We ran PBEsol on VMo in No. 221 and found that its volume per atom is 14.0 Å³ per atom.

When Pb4PtIr3O13 in No. 160 is calculated with r2SCAN, the volume per atom is 12.9 Å³ per atom.

When Fe2BeB2 in P4/mbm is calculated with r2SCAN, the volume per atom is 7.8 Å³ per atom.

We ran r2SCAN on ReRh in Pmma and found that its volume per atom is 14.0 Å³ per atom.